crystal; symmetry; system; functional; remark; result
ordered In0.25Ga0.75As0.5Sb0.5; No. 160; -; DFT-HSE06; -; volume 27.4 Å³/atom
MoPt2Ni; No. 123; -; HSE12s; -; bulk modulus 204 GPa
ScHOSe; No. 11; -; DFT-PBEsol; -; bulk modulus 77 GPa
Sc2FeRuIn2; Amm2; -; DFT-PBEsol; -; formation energy -0.28 eV/atom
MoNi3; Pm-3n; -; DFT-HSE06; doubtful: it includes the strain energy of another functional's geometry; formation energy 0.09 eV/atom
TiMoPtNi; Pmmm; on the lattice of VMoPtNi; TM; -; "density of states within about 0.2 eV of the Fermi level 0.713 states/eV per atom; mean Fermi velocity 4.027 10⁵ m/s; largest spin moment on one atom 0.002 μB"
AlSiCN; No. 156; under biaxial strain of +1.2% in the (0001) plane; DFT (LDA); -; "lowest optical phonon at the zone centre (negative if imaginary) 248.8 cm⁻¹; mean electronic relative permittivity 5.752; long-wavelength refractive index (mean over directions) 2.398; birefringence (extraordinary less ordinary index) -0.008"
In4Al2NP5; No. 6; -; MS-B86bl; -; calculated band gap 0.00 eV